Simulation summary

DFT (r2SCAN) run on Al6SnAu (#129), superlattice with 2/2 periodicity finished: ρ_calc = 5.697 g/cc, average nearest-neighbor distance = 2.844 Å, lattice parameter a = 4.110 Å, unit cell dimension c = 16.49 Å, mean separation ⟨d⟩ between tin and its 12 closest neighbors = 2.968 Å, mean separation ⟨d⟩ between gold and its 12 closest neighbors = 2.852 Å
HSE06@PBE run on MgCdSi2As4 (I-4) finished: calculated Eg = 1.83 eV
hybrid DFT (HSE06) run on ZrSSe, sheet, double layer, interlayer rotation 180°, Se at the S top site (remark: doubtful) finished: EA = 4.98 eV
DFT (PBE) run on HfCoNi (Imma), 1 + 1 superlattice finished: enthalpy of formation = -0.40 eV atom⁻¹